{"compound": "CsTlBeBr4", "space_group": "P21/m", "method": "r²SCAN shifted to the HSE06 gap + SOC", "long-wavelength limit of the optical refractive index n_∞": 1.91, "ε_inf": 3.64, "refractive index n (λ = 589 nm)": 1.96, "long-wavelength refractive-index anisotropy": 0.052, "birefringence (λ = 589 nm)": 0.064, "Abbe number": 23}
{"compound": "CuZnTi(PO4)3", "space_group": "R3c", "method": "r²SCAN shifted to the HSE06 gap", "long-wavelength limit of the optical refractive index n_∞": 2.03, "ε_inf": 4.13, "refractive index n (λ = 589 nm)": 2.34, "long-wavelength refractive-index anisotropy": 0.017, "birefringence (λ = 589 nm)": 0.045, "energy at which direct absorption first reaches 1 per micrometre [eV]": 2.46}
{"compound": "CrNbO4 (chromium niobate)", "space_group": "#12", "method": "r²SCAN+U shifted to the HSE06 gap", "long-wavelength limit of the optical refractive index n_∞": 2.15, "ε_inf": 4.60, "refractive index n (λ = 589 nm)": 2.21, "long-wavelength refractive-index anisotropy": 0.139, "birefringence (λ = 589 nm)": 0.152, "Abbe number": 26}
{"compound": "RbInUBr6", "space_group": "P-31c", "method": "r²SCAN+U shifted to the HSE06 gap", "long-wavelength limit of the optical refractive index n_∞": 1.80, "ε_inf": 3.23, "refractive index n (λ = 589 nm)": 1.87, "long-wavelength refractive-index anisotropy": 0.069, "birefringence (λ = 589 nm)": 0.101, "energy at which direct absorption first reaches 1 per micrometre [eV]": 2.56}
{"compound": "Cs4La3PuTe8", "space_group": "#166", "method": "r²SCAN+rVV10 shifted to the HSE06 gap", "long-wavelength limit of the optical refractive index n_∞": 2.33, "ε_inf": 5.43, "refractive index n (λ = 589 nm)": 2.55, "long-wavelength refractive-index anisotropy": 0.123, "birefringence (λ = 589 nm)": 0.258, "energy at which direct absorption first reaches 1 per micrometre [eV]": 2.15}
{"compound": "C-type indium metaphosphate", "space_group": "#9", "method": "r²SCAN shifted to the HSE06 gap", "long-wavelength limit of the optical refractive index n_∞": 1.58, "ε_inf": 2.50, "refractive index n (λ = 589 nm)": 1.59, "long-wavelength refractive-index anisotropy": 0.012, "birefringence (λ = 589 nm)": 0.013, "Abbe number": 78}
{"compound": "Li2HfI6", "space_group": "R-3", "method": "r²SCAN shifted to the HSE06 gap + SOC", "long-wavelength limit of the optical refractive index n_∞": 2.21, "ε_inf": 4.87, "refractive index n (λ = 589 nm)": 2.37, "long-wavelength refractive-index anisotropy": 0.015, "birefringence (λ = 589 nm)": 0.015, "energy at which direct absorption first reaches 1 per micrometre [eV]": 2.76}
{"compound": "C16H15NOS", "space_group": "#1", "method": "r²SCAN+rVV10 shifted to the HSE06 gap", "long-wavelength limit of the optical refractive index n_∞": 1.87, "ε_inf": 3.51, "refractive index n (λ = 589 nm)": 1.97, "long-wavelength refractive-index anisotropy": 0.483, "birefringence (λ = 589 nm)": 0.643, "Abbe number": 9.5}
{"compound": "TbFe(CN)6·4H2O", "space_group": "#63", "method": "r²SCAN+rVV10 shifted to the HSE06 gap", "long-wavelength limit of the optical refractive index n_∞": 1.65, "ε_inf": 2.74, "refractive index n (λ = 589 nm)": 1.68, "long-wavelength refractive-index anisotropy": 0.017, "birefringence (λ = 589 nm)": 0.023, "Abbe number": 31}
{"compound": "BiGaSeO6", "space_group": "#163", "method": "r²SCAN shifted to the HSE06 gap + SOC", "long-wavelength limit of the optical refractive index n_∞": 2.20, "ε_inf": 4.85, "refractive index n (λ = 589 nm)": 2.31, "long-wavelength refractive-index anisotropy": 0.048, "birefringence (λ = 589 nm)": 0.060, "Abbe number": 13}
{"compound": "Tl5PS4F2", "space_group": "#38", "method": "r²SCAN+rVV10 shifted to the HSE06 gap", "long-wavelength limit of the optical refractive index n_∞": 2.51, "ε_inf": 6.32, "refractive index n (λ = 589 nm)": 2.76, "long-wavelength refractive-index anisotropy": 0.079, "birefringence (λ = 589 nm)": 0.138, "energy at which direct absorption first reaches 1 per micrometre [eV]": 2.49}
{"compound": "Rb2CdPuS4", "space_group": "#10", "method": "r²SCAN+rVV10 shifted to the HSE06 gap", "long-wavelength limit of the optical refractive index n_∞": 2.37, "ε_inf": 5.64, "refractive index n (λ = 589 nm)": 2.27, "long-wavelength refractive-index anisotropy": 0.265, "birefringence (λ = 589 nm)": 0.123, "energy at which direct absorption first reaches 1 per micrometre [eV]": 1.57}